At the r2SCAN level, orthorhombic RuSi2 in Cmce shows an average atomic basin volume of ruthenium from Bader analysis of 17.4 Å^3 and an average atomic basin volume of silicon from Bader analysis of 12.2 Å^3.